DFT results

Task: estimate the GGA-PBEsol result for spinel MgV2O4 ((001)-plane biaxial strain: +1%) (remark: not the ground state).
Answer: magnetic moment 0.55 μ_B/atom

Task: estimate the r²SCAN result for CsK2Bi (space group Fm-3m, cubic).
Answer: calculated Eg^dir 0.957 eV

Task: estimate the r²SCAN result for YLuPAsO8 (space group I-4m2, tetragonal) (remark: without LO-TO splitting).
Answer: highest-frequency Γ mode without LO–TO splitting 1050 cm^-1

Q: What does LDA give for Ag (space group Fm-3m) (+2% uniaxial strain along [110], other dimensions held)?
A: The density of states N(E) averaged over approximately EF ± 0.2 eV is 0.259 states/eV per atom, the Fermi velocity averaged over the Fermi surface is 14.29 10⁵ m/s, the directionally averaged bare plasma frequency is 9.306 eV, the direction-averaged ρλ is 8.226 10⁻¹⁶ Ω m², the strain-induced change in total energy is 3.491 meV atom⁻¹ and the applied uniaxial stress (σ > 0 for tension) is 3.776 GPa.
When unstrained Ag (Fm-3m) is measured, the plasma energy is 9 eV.